First-principles data

crystal & space group & system & theory & 3D F vacancy migration barrier [eV] \\
\hline
PrNdF$_{6}$ & Pmc2$_{1}$ & - & r2SCAN (on a learned potential's structures, which DFT didn't relax again where its forces were small, with any size correction from that potential's own relaxations) & 0.33 \\
Li$_{2}$NbF$_{6}$ & P$\bar{3}$1m & ion: F, by: vacancy, directions: 3 & r2SCAN (on a learned potential's structures, which DFT didn't relax again where its forces were small, with any size correction from that potential's own relaxations) & 0.48 \\